Simulation summary

Calculations on In1 Pt2 Y2 (P4/mbm, No. 127) with r2SCAN (remark: doubtful) yield a density of states within about 0.2 eV of the Fermi level of 0.497 states/eV per atom.